crystal  symmetry  method  ΔEf [eV atom⁻¹]
AgBa2CCu  No. 123  MACE-MPA-0 (machine-learned potential)  0.18
AlH5K2  No. 123  PET-MAD-S 1.6+D3(BJ) (machine-learned potential)  -0.30